Simulation summary

compound & system & method & remark & d_min(O_ads-Hf_surf) [Å] & d_min(Ru_ads-O_surf) [Å] & minimum O_ads–O_surf bond length [Å] & maximum change in Ru–O bond length upon adsorption [Å] \\
\hline
RuO4 adsorbed on bare monoclinic HfO2(001) & coverage 0.95 per nm², intact & r2SCAN+rVV10 & the surface is metastable, as it has a lower form; a bond of the surface opens & 2.14 & 1.92 & 1.43 & 0.262 \\